Calculated properties

- scheelite-type PbWO4 (space group I41/a): r²SCAN self-trapping energy for holes 0.27 eV, hole polaron level above the VBM 1.02 eV
- BiAlO3 (space group Pmc21): r²SCAN (remark: no self-trapped carrier was found) self-trapping energy for holes 0.00 eV
- CuAlCl4 (space group P-42c): r2SCAN+rVV10 self-trapping energy for holes 0.19 eV, hole polaron level above the VBM 0.51 eV
- CaHf(BO3)2 (space group R-3): r²SCAN self-trapping energy for holes 0.83 eV, hole polaron level above the VBM 2.22 eV
- LiTaWO₆ (space group P4₂nm): r²SCAN self-trapping energy for holes 0.59 eV, hole polaron level above the VBM 1.64 eV
- BeMoO₄ (space group Pm3̄n): r²SCAN self-trapping energy for holes 0.60 eV, hole polaron level above the VBM 1.45 eV
- K2PtCl6-type Rb₂ZrCl₆: r2SCAN+rVV10 self-trapping energy for holes 0.84 eV, hole polaron level above the VBM 2.59 eV
- ordered CdSn₀.₅Si₀.₅P₂ (space group I4̄): r²SCAN (remark: no self-trapped carrier was found) self-trapping energy for holes 0.00 eV
- Ba3IF5 (space group P4/nmm): r2SCAN+rVV10 self-trapping energy for holes 0.49 eV, hole polaron level above the VBM 1.57 eV, hole polaron hopping barrier 0.10 eV
- NaCaBiWO₆ (space group R3): r²SCAN self-trapping energy for holes 1.09 eV, hole polaron level above the VBM 2.00 eV
- K₂Na₄(O₂)₃ (space group Pbca): r2SCAN+rVV10 self-trapping energy for holes 0.95 eV, hole polaron level above the VBM 2.16 eV
- beta-Li₅AlO₄: r²SCAN self-trapping energy for holes 0.93 eV, hole polaron level above the VBM 2.34 eV
- Ba4Mo3O12(SeO3) (space group P1): r²SCAN self-trapping energy for holes 1.00 eV, hole polaron level above the VBM 2.17 eV
- Li₂La₆Y₂Si₆O₂₄(O₂) (space group P1̄): r²SCAN self-trapping energy for holes 1.31 eV, hole polaron level above the VBM 2.69 eV
- cubic N2O4 (space group Im-3): r2SCAN+rVV10 self-trapping energy for holes 0.70 eV, hole polaron level above the VBM 1.80 eV
- GaCl₂F (space group Immm): r2SCAN+rVV10 self-trapping energy for holes 0.92 eV, hole polaron level above the VBM 2.37 eV, hole polaron hopping barrier 0.06 eV